DFT results

tetragonal spinel copper chromite, Ga_Cu center, site fraction 1/4 by r2SCAN => energy of substitution -3.04 eV